Calculated properties

## In₂SiTe₆ (C2/c), (10-1) slab, alt. termination
DFT-r2SCAN results
remark: perhaps lowered by a distortion
surface energy per unit area: 0.12 J/m^2